At the SOGGA level, the neutral point defect V_Hf (4-fold site) in Hf5IrGa2 (Fmmm) (supercell of 32 atoms) shows a density of states within about 0.4 eV of the Fermi energy of 1.003 states/eV per atom.

According to HSE06, the neutral point defect V_Ba (site 2 of 2) in Ba4La3YTe8 (R-3m) (supercell of 32 atoms) has a density of states within about 0.4 eV of the Fermi energy of 0.370 states/eV per atom.

According to HSE06, the neutral point defect Zn_Pd in YPdZnGe2 (I-4m2) (supercell of 25 atoms) has a density of states within about 0.4 eV of the Fermi energy of 0.205 states/eV per atom.

At the HSE06 level, Mg3Pd4In2 (P-3m1) shows a density of states within about 0.4 eV of the Fermi energy of 0.312 states/eV per atom.

At the HISS level, Ti2NiAl (I4/mmm) shows a density of states within about 0.4 eV of the Fermi energy of 0.614 states/eV per atom.

According to r2SCAN, the neutral point defect V_As (4-fold site) in Sr2Pd4As3 (C2) (supercell of 36 atoms) has a density of states within about 0.4 eV of the Fermi energy of 0.427 states/eV per atom.

At the r²SCAN+SOC level, Sc2IrCu (Fm-3m) shows a density of states within about 0.4 eV of the Fermi energy of 0.537 states/eV per atom.

At the TM level, MgTaPd6 (P4/mmm) shows a density of states within about 0.4 eV of the Fermi energy of 0.541 states/eV per atom.

At the PBEsol level, the neutral point defect Nb_V in V2NbTa2C5 (R-3m) (supercell of 40 atoms) (remark: doubtful: the cells may differ in a second way, such as a distortion that only some of them made, so their differences needn't come from the stated change) shows a density of states within about 0.4 eV of the Fermi energy of 0.400 states/eV per atom.

At the r²SCAN+rVV10 level, the neutral point defect C_i in Co2Al3Si (Fd-3m) (supercell of 24 atoms) shows a density of states within about 0.4 eV of the Fermi energy of 0.439 states/eV per atom.

At the r²SCAN+SOC level, the point defect Ge_In in Ca2IrInN (P4/mmm) (site fraction 1/6) shows a density of states within about 0.4 eV of the Fermi energy of 0.457 states/eV per atom.

At the PBEsol level, Ru3Rh (P63/mmc) shows a density of states within about 0.4 eV of the Fermi energy of 0.899 states/eV per atom.

At the PBEsol level, a neutral Ir vacancy in Mg4IrRh3 (R-3m) (32-atom cell) shows a density of states within about 0.4 eV of the Fermi energy of 0.811 states/eV per atom.

At the optB86b-vdW level, NbW3S2Se6 (Imm2) shows a density of states within about 0.4 eV of the Fermi energy of 0.353 states/eV per atom.

According to BEEF-vdW, CsRu2AsP (Cmcm) has a density of states within about 0.4 eV of the Fermi energy of 0.552 states/eV per atom and an enthalpy of mixing ΔH_mix from the I4/mmm end members CsRu2As2 and CsRu2P2 of -3.623 meV/atom.

At the N12 level, Ti6Co7Al16 (Fm-3m) shows a density of states within about 0.4 eV of the Fermi energy of 0.732 states/eV per atom.

At the PBEsol level, the point defect Mn_Ni in PdCo2NiGe2 (P3m1) (site fraction 1/6) shows a density of states within about 0.4 eV of the Fermi energy of 0.814 states/eV per atom, a DOS spin polarization near EF of -12.47 % and a maximum spin magnetic moment on a single atom of 2.405 Bohr magnetons.

At the HSE06 level, the neutral point defect Pd_Ge in Ca3PdGa3Ge2 (P31m) (supercell of 54 atoms) shows a density of states within about 0.4 eV of the Fermi energy of 0.263 states/eV per atom.

According to PBEsol, the neutral point defect V_Ti in Ti3ZnN (P63/mmc) (supercell of 30 atoms) has a density of states within about 0.4 eV of the Fermi energy of 0.632 states/eV per atom.

According to r2SCAN, the neutral point defect H_i in ZrSb (Cmcm) (supercell of 36 atoms) has a density of states within about 0.4 eV of the Fermi energy of 0.515 states/eV per atom.

At the PBEsol level, the point defect Mo_Fe (site 3 of 4) in Fe4Co7Pt3 (P4mm) (25% Mo doping) shows a density of states within about 0.4 eV of the Fermi energy of 0.995 states/eV per atom, a DOS spin polarization near EF of -39.38 %, a total magnetization of the cell of 20.04 Bohr magnetons and a maximum spin magnetic moment on a single atom of 2.704 Bohr magnetons.

According to r2SCAN, the point defect Ga_In in Ni3Au2In2 (R-3m) (12.5% Ga doping) has a density of states within about 0.4 eV of the Fermi energy of 0.562 states/eV per atom.

According to r²SCAN+D3(BJ)-ATM, the neutral point defect Nb_Rh (site 2 of 2) in HfNbRh6 (P4/mmm) (supercell of 32 atoms) has a density of states within about 0.4 eV of the Fermi energy of 0.659 states/eV per atom.

At the PBEsol level, the point defect Ni_Co in CoAg2Al2 (R3m) (site fraction 1/7) shows a density of states within about 0.4 eV of the Fermi energy of 0.600 states/eV per atom, a DOS spin polarization near EF of -24.36 %, a total magnetization of the cell of 5.458 Bohr magnetons and a maximum spin magnetic moment on a single atom of 0.967 Bohr magnetons.